Simulation summary

ωB97X-D3(BJ) predicts that the reactant complex of the gas-phase ligand exchange Ir(EtCp)(CO)2 + AlCl3 → IrCl(CO)2 + Al(EtCp)Cl2 (singlet) has an entropy at 298 K and 1 bar relative to the separated reactants of -187.8 J/(mol K), a Ir-Al distance (additional bond between the two reactants) of 2.53 Å, a Ir-Al Mayer bond order (additional bond between the two reactants) of 0.57 and a total Hirshfeld charge on the first reactant's atoms of 0.49 e. ωB97X-D3(BJ) predicts that an intermediate in the gas-phase ligand-exchange reaction InH(CH3)2 + BH3 → InH2(CH3) + BH2CH3 (2S+1 = 1, both reactant-side and product-side bonds present) has an entropy at 298 K and 1 bar relative to the separated reactants of -151.1 J/(mol K), a In-B distance (additional bond between the two reactants) of 2.43 Å, a In-B Mayer bond order (additional bond between the two reactants) of 0.28 and a total Hirshfeld charge on the first reactant's atoms of 0.30 e. ωB97X-D3(BJ) gives the reactant complex of the gas-phase protolysis WCl5 + PH3 → W(PH2)Cl4 + HCl (doublet) an entropy at 298 K and 1 bar relative to the separated reactants of -148.2 J/(mol K), a total Hirshfeld charge on the first reactant's atoms of -0.29 e and a net spin population on the first reactant's atoms of 0.98. ωB97X-D3(BJ) predicts that the reactant complex of the gas-phase abstraction Rh(Me-amd)(CO)2 + Br → Rh(CH3NC(CH2)NCH3)(CO)2 + HBr (doublet; Me-amd: N,N'-dimethylacetamidinate) has an entropy at 298 K and 1 bar relative to the separated reactants of -129.9 J/(mol K), a Rh-Br distance (additional bond between the two reactants) of 2.58 Å, a Rh-Br Mayer bond order (additional bond between the two reactants) of 0.86, a total Hirshfeld charge on the first reactant's atoms of 0.36 e and a net spin population on the first reactant's atoms of 0.75. ωB97X-D3(BJ) predicts that the encounter complex of MoBr4 and CH3CH2I en route to the oxidative-addition product Mo(C2H5)Br4I in the gas phase (triplet multiplicity) has an entropy at 298 K and 1 bar relative to the separated reactants of -154.8 J/(mol K), a total Hirshfeld charge on the first reactant's atoms of -0.23 e and a net spin population on the first reactant's atoms of 1.97. ωB97X-D3(BJ) gives the pre-reaction complex of the gas-phase insertion SiH2Cl2 + GeH2 → GeH3SiHCl2 (spin-zero state) an entropy at 298 K and 1 bar relative to the separated reactants of -135.3 J/(mol K), a Cl-Ge distance (additional bond between the two reactants) of 2.63 Å, a Cl-Ge Mayer bond order (additional bond between the two reactants) of 0.30 and a total Hirshfeld charge on the first reactant's atoms of 0.12 e. ωB97X-D3(BJ) gives the product complex of the gas-phase ligand exchange MoH3Cl2 + SiH4 → MoH4Cl + SiH3Cl (doublet) an entropy at 298 K and 1 bar relative to the separated reactants of -141.0 J/(mol K), a Mo-Si distance (additional bond between the two reactants) of 2.47 Å, a Mo-Si Mayer bond order (additional bond between the two reactants) of 0.67, a Mo-H distance (shorter additional bond between the two reactants) of 1.89 Å, a Mo-H Mayer bond order (shorter additional bond between the two reactants) of 0.30 and a Mo-H distance (longer additional bond between the two reactants) of 2.19 Å. ωB97X-D3(BJ) predicts that the product complex of the gas-phase abstraction Sc(acac)3 + OH → Sc(CH3C(O)CHC(CH2)O)(acac)2 + H2O (doublet; acac: acetylacetonate) has an entropy at 298 K and 1 bar relative to the separated reactants of -125.8 J/(mol K), a total Hirshfeld charge on the first reactant's atoms of 0.21 e and a net spin population on the first reactant's atoms of 1.00. ωB97X-D3(BJ) gives the reactant complex of the gas-phase abstraction Al(CH3CH(CH3)O)(CH3)2 + H → Al(CH3CH(CH2)O)(CH3)2 + H2 (spin multiplicity 2) an entropy at 298 K and 1 bar relative to the separated reactants of -94.2 J/(mol K), a Al-H distance (additional bond between the two reactants) of 1.60 Å, a Al-H Mayer bond order (additional bond between the two reactants) of 0.95, a total Hirshfeld charge on the first reactant's atoms of 0.18 e and a net spin population on the first reactant's atoms of 0.97. ωB97X-D3(BJ) gives the product complex of the gas-phase silylation Mo(N(CH3)2)4 + SiH2Cl2 → Mo(N(CH3)2)3(SiHCl2) + HN(CH3)2 (singlet) an entropy at 298 K and 1 bar relative to the separated reactants of -186.4 J/(mol K) and a total Hirshfeld charge on the first reactant's atoms of 0.18 e. ωB97X-D3(BJ) gives the reactant complex of the gas-phase ligand exchange WHCl5 + BH3 → WH2Cl4 + BH2Cl (singlet) an entropy at 298 K and 1 bar relative to the separated reactants of -134.2 J/(mol K) and a total Hirshfeld charge on the first reactant's atoms of 0.32 e. ωB97X-D3(BJ) gives an intermediate in the gas-phase ligand-exchange reaction HfCl4 + Ga(CH3)3 → Hf(CH3)Cl3 + Ga(CH3)2Cl (S = 0, old bonds retained and new bonds formed, not on the reaction path) an entropy at 298 K and 1 bar relative to the separated reactants of -184.2 J/(mol K), a Hf-Ga distance (additional bond between the two reactants) of 2.79 Å, a Hf-Ga Mayer bond order (additional bond between the two reactants) of 0.16, a Hf-C distance (additional bond between the two reactants) of 2.67 Å, a Hf-C Mayer bond order (additional bond between the two reactants) of 0.31 and a total Hirshfeld charge on the first reactant's atoms of -0.16 e. ωB97X-D3(BJ) predicts that the encounter complex in the gas-phase protolytic reaction of In(NH2)F2 with NH3 yielding In(NH2)2F and HF (spin-zero state) has an entropy at 298 K and 1 bar relative to the separated reactants of -136.7 J/(mol K) and a total Hirshfeld charge on the first reactant's atoms of -0.29 e. ωB97X-D3(BJ) predicts that the complex of Nb(CH3O)4(HCHO) with H2O produced in the gas-phase abstraction reaction between Nb(CH3O)5 and OH (spin multiplicity 2) has an entropy at 298 K and 1 bar relative to the separated reactants of -148.0 J/(mol K), a Nb-O distance (additional bond between the two reactants) of 2.41 Å, a Nb-O Mayer bond order (additional bond between the two reactants) of 0.37, a total Hirshfeld charge on the first reactant's atoms of 0.03 e and a net spin population on the first reactant's atoms of 0.97. ωB97X-D3(BJ) predicts that the post-reaction complex of the ligand exchange Mo(CH3)3F3 + Al(CH3)3 → Mo(CH3)4F2 + Al(CH3)2F in the gas phase (spin-zero state) has an entropy at 298 K and 1 bar relative to the separated reactants of -209.1 J/(mol K), a F-Al distance (additional bond between the two reactants) of 1.80 Å, a F-Al Mayer bond order (additional bond between the two reactants) of 0.59 and a total Hirshfeld charge on the first reactant's atoms of 0.03 e. ωB97X-D3(BJ) predicts that the reactant complex of the gas-phase protolysis RuOF4 + HCOOH → RuO(HCOO)F3 + HF (singlet) has an entropy at 298 K and 1 bar relative to the separated reactants of -166.8 J/(mol K) and a total Hirshfeld charge on the first reactant's atoms of -0.15 e. ωB97X-D3(BJ) predicts that the reactant complex of the gas-phase abstraction Ru(C6H6)(chd) + F → Ru(cyclo[CH2CHCHCHCHCH])(C6H6) + HF (doublet; chd: 1,3-cyclohexadiene) has an entropy at 298 K and 1 bar relative to the separated reactants of -101.7 J/(mol K), a Ru-F distance (additional bond between the two reactants) of 1.94 Å, a Ru-F Mayer bond order (additional bond between the two reactants) of 0.61, a total Hirshfeld charge on the first reactant's atoms of 0.39 e and a net spin population on the first reactant's atoms of 0.94. ωB97X-D3(BJ) gives the post-reaction complex of the ligand exchange SnH3(CH3) + AlH3 → SnH4 + AlH2(CH3) in the gas phase (spin-zero state) an entropy at 298 K and 1 bar relative to the separated reactants of -114.5 J/(mol K), a Sn-Al distance (additional bond between the two reactants) of 3.12 Å, a Sn-Al Mayer bond order (additional bond between the two reactants) of 0.20 and a total Hirshfeld charge on the first reactant's atoms of 0.03 e. ωB97X-D3(BJ) gives an intermediate of the gas-phase ligand exchange PtH(CH3)(cod) + AlH3 → PtH2(cod) + AlH2(CH3) (singlet, with both the old and the new bonds; cod: 1,5-cyclooctadiene) an entropy at 298 K and 1 bar relative to the separated reactants of -160.7 J/(mol K), a Pt-Al distance (additional bond between the two reactants) of 2.48 Å, a Pt-Al Mayer bond order (additional bond between the two reactants) of 0.44 and a total Hirshfeld charge on the first reactant's atoms of 0.21 e. ωB97X-D3(BJ) predicts that the reactant complex of the gas-phase reaction Si(CH3)2(N(CH3)2)2 + Si(NH2)(OSiH3)3 → Si(CH3)2(NH2)(N(CH3)2) + Si(OSiH3)3(N(CH3)2) (singlet; second reactant: a molecular model of an amino group on oxide; surface modeled: silicon oxynitride) has an entropy at 298 K and 1 bar relative to the separated reactants of -196.6 J/(mol K) and a total Hirshfeld charge on the first reactant's atoms of 0.09 e. ωB97X-D3(BJ) predicts that the pre-reaction complex of the gas-phase ligand exchange TaH2(CH3)Cl2 + AlH3 → TaH3Cl2 + AlH2(CH3) (spin-zero state) has an entropy at 298 K and 1 bar relative to the separated reactants of -155.5 J/(mol K), a Ta-Al distance (additional bond between the two reactants) of 2.78 Å, a Ta-Al Mayer bond order (additional bond between the two reactants) of 0.46, a H-Al distance (additional bond between the two reactants) of 1.71 Å, a H-Al Mayer bond order (additional bond between the two reactants) of 0.43 and a total Hirshfeld charge on the first reactant's atoms of 0.05 e. ωB97X-D3(BJ) gives the reactant complex of the gas-phase protolysis MoO2(CH3O)Br + CH3OH → MoO2(CH3O)2 + HBr (singlet) an entropy at 298 K and 1 bar relative to the separated reactants of -173.8 J/(mol K) and a total Hirshfeld charge on the first reactant's atoms of -0.19 e. ωB97X-D3(BJ) gives the product complex of the gas-phase protolysis RuClF4 + HCl → RuCl2F3 + HF (quartet) an entropy at 298 K and 1 bar relative to the separated reactants of -125.5 J/(mol K), a total Hirshfeld charge on the first reactant's atoms of -0.12 e and a net spin population on the first reactant's atoms of 2.76. ωB97X-D3(BJ) gives the reactant complex of the gas-phase ligand exchange Ti(N(CH3)2)4 + BCl3 → Ti(N(CH3)2)3Cl + BCl2N(CH3)2 (spin-zero state) an entropy at 298 K and 1 bar relative to the separated reactants of -214.5 J/(mol K), a Ti-Cl distance (additional bond between the two reactants) of 2.86 Å, a Ti-Cl Mayer bond order (additional bond between the two reactants) of 0.25 and a total Hirshfeld charge on the first reactant's atoms of 0.17 e.